Task: estimate the HSE06 result for a random solid solution of SrRu1.5Sb0.5O6 [P-31m, no. 162].
Answer: computed band gap 2.27 eV

Q: What does r²SCAN with HSE06 band edges give for an aluminum substitutional on hafnium in rutile HfO2 (under the most favorable growth conditions for the defect)?
A: The formation energy with Fermi level at valence band top (charge 0) is 2.36 eV and the formation energy with Fermi level at valence band top (charge -1) is 3.31 eV.

Task: estimate the r²SCAN + spin-orbit coupling result for Rb3CrF7 [P4/mbm, no. 127].
Answer: orbital moments (spins along c, Cr) -0.044 μB and orbital moments (spins along a, Cr) -0.023 μB

Q: What does r²SCAN + spin-orbit coupling give for conduction electrons in BiSb3Te6 [Cm, no. 8] (remark: The undoped crystal's own electrons and holes change the coefficient by 10 μV/K or more up to 10¹⁸ per cm³ at 300 K, up to 10¹⁹ at 600 K and up to 10²⁰ at 900 K, and the second set's often at heavier doping and lower temperature too. Those values, of which some even have their sign reversed, hang on the gap, and on giving electrons and holes the same relaxation time. r2SCAN usually makes a gap too narrow. HSE06 gives these bands a gap of 0.12 eV)?
A: The highest power factor over relaxation time (with a coefficient of at least 100 microvolt per K, 300 K) is 6.8 ×10¹⁰ W/(m K² s) and the highest power factor over relaxation time (with a coefficient of at least 100 microvolt per K, 900 K) is 31 ×10¹⁰ W/(m K² s).

Task: estimate the r2SCAN result for La2PdGa3 [Fmmm, no. 69].
Answer: elastic constant (C55) 8.1 GPa and elastic constant (C66) 18.0 GPa

Task: estimate the r²SCAN with HSE06 band edges result for a native barium interstitial in BaSi2O5 [Pnma, no. 62] (under the most favorable growth conditions for the defect) (remark: further charges may be stable).
Answer: formation energy with Fermi level in mid gap 0.98 eV

Task: estimate the r²SCAN + spin-orbit coupling result for V2Co3Al [Cmmm, no. 65].
Answer: orbital moments (spins along a, V) 0.002 μB and orbital moments (spins along b, V) 0.001 μB

Q: What does r²SCAN with HSE06 band edges give for a tungsten substitutional on antimony in K2AgSb3O9 [Pn-3, no. 201] (under the most favorable growth conditions for the defect) (remark: further charges may be stable)?
A: The formation energy with Fermi level in mid gap is 0.78 eV.

Q: What does r2SCAN give for the 197Au Mössbauer spectrum of Nb4AuSiC2 [P-6m2]?
A: The quadrupole splitting (Au) is -3.77 mm/s, the field gradient Vzz (Au) is -35.5 ×10²¹ V/m² and the field gradient's asymmetry (Au) is 0.00.

Task: estimate the GW (G0W0 from r²SCAN) result for AgInGeSe4 [I-4, no. 82].
Answer: computed band gap 2.09 eV
Measurements on AgInGeSe4 (tetragonal) find a band gap of 1.58 eV.

Q: What does r²SCAN with HSE06 band edges give for an antimony substitutional on tin in SnTe3O8 [Ia-3, no. 206] (under the most favorable growth conditions for the defect)?
A: The formation energy with Fermi level at valence band top (charge 0) is 0.98 eV.

Task: estimate the r²SCAN + spin-orbit coupling result for Zr2Fe2Co2GaAl [P-4m2, no. 115].
Answer: magnetic anisotropy constant 0.12 MJ/m³ and magnetic anisotropy energy 0.021 meV per magnetic atom

Q: What does r²SCAN+U give for cubic Laves phase EuAl2?
A: The Curie Weiss temperature is 33 K.
In the lab, it shows a Curie-Weiss temperature of 0 K (C15).

Q: What does r²SCAN with HSE06 band edges give for iridium on a lattice site in cubic diamond (C) (under the most favorable growth conditions for the defect)?
A: The formation energy with Fermi level in mid gap is 10.90 eV.

Q: What does r²SCAN with HSE06 band edges give for a europium substitutional on barium in tetragonal BaTiO3 [P4mm, no. 99] (under the most favorable growth conditions for the defect) (remark: By its imaginary polar vibration the perfect crystal would distort at 0 K, and these numbers are for the undistorted form)?
A: The formation energy with Fermi level at valence band top (charge +1) is -1.93 eV, the formation energy with Fermi level at valence band top (charge 0) is 0.19 eV and the formation energy with Fermi level at valence band top (charge -1) is 3.47 eV.

Q: What does r2SCAN give for the 197Au Mössbauer spectrum of Cu4Au4Ga [I4/mmm]?
A: The quadrupole splitting (Au) is 0.75 mm/s, the field gradient Vzz (Au) is 7.04 ×10²¹ V/m² and the field gradient's asymmetry (Au) is 0.11.